{"compound": "polar orthorhombic hafnium oxide", "space_group": "Pca2_1, No. 29", "system": "yttrium on the hafnium site paired with an oxygen-site vacancy, most favourable atomic arrangement for each defect charge", "method": "DD-r2SCAN", "remark": "not checked against measurements", "relaxation volume in charge state +1 with the Fermi level at the valence band maximum [Å³]": 5.2, "charge-state +1 relaxation volume, Fermi level pinned to the conduction band edge [Å³]": 7.0, "strain derivative of the defect formation energy, dE_f/dε, for biaxial tension in the (001) plane, q = +1, EF at the VBM [meV/%]": -56, "dE^f/dε under [100] uniaxial tension, charge state +1, EF = EV [meV/%]": -36}
{"compound": "MoCl5 adsorbed on fluorinated wurtzite ZnO(10-10), with 11.9 F per nm²", "system": "coverage 0.75 per nm², intact", "method": "ωB97M-V//r2SCAN+rVV10", "remark": "not checked against measurements; partly dissociated, with a bond stretched by over 18%; the surface is metastable, as it has a lower form; at best metastable, as a reacted form is lower in r2SCAN+rVV10; a bond of the surface opens", "E_slab+ads − E_slab − E_ads,free [eV]": -2.53}
{"compound": "bromine-passivated Ge(100)-2×1 surface with one bromine atom on each dimer atom", "system": "etch step (*Ge)2(*GeBr)GeBr + F2(g) → (*Ge)2GeBrF + *GeBrF (F2 breaking the Ge-Ge dimer bond), simulation box with 1.28 nm² in-plane area", "method": "r2SCAN+rVV10", "remark": "its k-points omit Γ, so the gap may be too wide", "pre-reaction highest occupied energy level of the slab with respect to vacuum [eV]": -6.04, "energy of the lowest unoccupied state of the initial slab, referenced to vacuum [eV]": -4.78, "top of the slab's occupied states relative to vacuum at the end of the step, with any evolved gas removed [eV]": -6.09, "lowest unoccupied eigenvalue of the reacted slab, referenced to the vacuum level, with no gas-phase products present [eV]": -4.84}
{"compound": "post-reaction complex of the ligand exchange WOF4 + AlI3 → WOF3I + AlFI2 in the gas phase", "system": "S = 0", "method": "PBE0-D3(BJ)//ωB97X-D3(BJ) (ωB97X-V for some structures)", "remark": "not checked against measurements", "H(298 K) − ΣH(free reactants, 298 K) [kJ/mol]": -107.6}
{"compound": "the aqueous oxidation of the Si-Si bond of SiF3-SiH2BH3⁻ (a cluster model of boron-doped silicon) by peracetic acid", "system": "3 further explicit waters, etchant at 1 mol/L, multistep oxidation", "method": "ωB97M-V/SMD//B3LYP-D4", "remark": "this method missed its lab check; in ωB97M-V/SMD it lies below a neighboring minimum, so is no barrier from that side", "ΔG at 25 °C from the separated reactants to the first transition state (Si–O bond formation with hydrogen transfer) [kJ/mol]": 49.7}
{"compound": "N2H4/Ir(111) with 1.2 EtCp nm⁻² preadsorbed", "system": "slab area 1.61 × 10⁻¹⁴ cm² per cell", "method": "rev-vdW-DF2", "remark": "this method missed its lab check on clean surfaces", "chemisorption or physisorption energy (negative if bound) [eV]": -1.40}
{"compound": "Si0.5Ge0.5(100) p(2×2) buckled-dimer surface with 6.5 HF nm⁻² adsorbed on the initially clean surface", "system": "periodic surface cell, 1.23 nm² in area", "method": "r2SCAN+rVV10", "remark": "a rebuilt layer, which a real surface needn't reach; one random arrangement of the alloy", "average F-Si distance for added F with 1 bonded Si neighbors [angstrom]": 1.584}
{"compound": "amorphous 1:3:6 indium-gallium-zinc oxide", "system": "Ga atom (with a share of the trapped electrons; neighbours O at 1.88, 1.94, 1.98 and 2.15 Å; nearest metal In at 2.59 Å; 2.0 Å from the defect) at an O vacancy holding one H (charge -1; as H on metal; the missing O was bonded to 1 In, 1 Ga and 2 Zn; nearest metals Zn at 1.9 Å, Zn at 2.0 Å, Ga at 2.0 Å, In at 2.2 Å and Zn at 2.8 Å)", "method": "HSE06 ΔSCF on r2SCAN geometries", "remark": "not checked against measurements; a learned potential made the glass; it may ionize in a larger cell; metals trap two of the electrons, and in HSE06 such forms are almost never as stable as charge +1; without the cell's charged background, about 0.2 eV higher per unit of positive charge", "Ga 2p chemical shift in binding energy, referenced to the average of all Ga sites in the defect-free film [eV]": -0.86}
{"compound": "amorphous In-Zn oxide (In:Zn = 2:1)", "system": "O atom (bonded to 3 In; 3.13 Å from the defect) at an O vacancy with one H 3.1 Å away (charge -1; as H on metal; the missing O was bonded to 3 In; the metals nearest to the vacant site are In at 1.5 Å, In at 2.1 Å, In at 2.4 Å, Zn at 2.4 Å and In at 3.6 Å)", "method": "r²SCAN", "remark": "such values missed their lab check; a learned potential made the glass; it may ionize in a larger cell; metals trap two of the electrons, and in HSE06 such forms are almost never as stable as charge +1; includes a lasting rearrangement of the glass", "C_Q (e²qQ/h) of ¹⁷O [MHz]": -4.89, "quadrupolar asymmetry parameter ηQ": 0.71}
{"compound": "F-terminated bixbyite Y2O3(111) (3.1 F nm⁻²)", "system": "reaction Y* + 3 F* + CH3OH(g) → Y vacancy + YF2(OCH3)(g) + HF(g) at a top Y atom (originally bonded to 3 O and 3 F), periodic surface cell, 1.94 nm² in area", "method": "r2SCAN+rVV10", "remark": "this method missed its lab check on which materials etch", "overall reaction energy, normalized per atom removed [eV]": 9.30}
{"compound": "amorphous 2:3:1 indium-gallium-zinc oxide", "system": "12 Zn atoms, quenched, defect-free, sample ID 8", "method": "r²SCAN", "remark": "such values missed their lab check; a learned potential made the glass", "absolute zinc-67 quadrupolar coupling C_Q averaged over all zinc atoms [MHz]": 21.3, "average absolute ⁶⁷Zn NQCC (C_Q) across the 10 sites bonded to 4 O atoms [MHz]": 24.0}
{"compound": "reaction Al(CH3CH(CH2)CH3)(Me-amd)* → Al(CH3CH(CH2)CH3)* + Me-amd* on Al-terminated NiAl(100)", "system": "Me-amd: N,N'-dimethylacetamidinate", "method": "harmonic transition-state theory on rev-vdW-DF2", "remark": "this method missed its lab check on barriers; DFT didn't follow the whole path", "log10(kf/s⁻¹) at 200 °C": 4.9, "log10(kf/s⁻¹) at 300 °C": 6.3, "log10(kf/s⁻¹) at 400 °C": 7.4, "300 °C reverse rate constant per site at unit coverages, log10(k/s⁻¹)": 4.2}